Simulation summary

formula, symmetry, system, method, remark, enthalpy of formation [eV/atom]
Ge2CdBr6, P-31m, -, r2SCAN+rVV10, -, -0.91
Co7Hf, P-6m2, -, DFT-PBEsol, -, -0.02
PbFe5, Cmmm, -, PET-OMat-S (machine-learned potential), -, 0.31
AuNb8, I4/mmm, -, PET-OMAD-S (machine-learned potential), -, -0.04
V6C3P, R3, -, MS0, doubtful: it includes the strain energy of another functional's geometry, -0.39
PtMoB2, Pnma, -, SevenNet-l3i5 (machine-learned potential), -, -0.24
ordered Mg0.6Hg0.4S0.2Te0.8, R3m, -, PET-OMat-S (machine-learned potential), -, -0.62
Mg3LiHg2, P4/mmm, -, PET-OMat-S (machine-learned potential), -, -0.20
Pd2LaGeSb, P4/nmm, -, hybrid DFT (HSE06), doubtful: it includes the strain energy of another functional's geometry, -1.09
Cu3Co2Mo3, R32, -, MACE-MPA-0 (machine-learned potential), -, 0.30
ordered InTe0.25S0.75, C2/m, "Cm ordering, 50% unlike pairs", PBEsol+D3(BJ), doubtful: it includes the strain energy of another functional's geometry, -0.45
Cu2SbSn, Cmmm, -, LAK, doubtful: it includes the strain energy of another functional's geometry, 0.41